First-principles data

When antipolar orthorhombic (Pbca) ZrO2 with Sc on 6.25% of the cation sites and compensating vacancies on 1.56% of the O sites (clamped to the polar phase's (001) plane at -2% biaxial strain, in its own lowest orientation, one quasi-random Zr30Sc2O63 cell) is calculated with HSE06 on r²SCAN+rVV10 geometries (remark: not checked against measurements), the energy of the highest filled state with respect to the polar Pca2_1 film's, with the anions as the alignment reference is -0.17 eV and the ΔE_CBM vs polar Pca21 film (anion alignment) is -0.08 eV.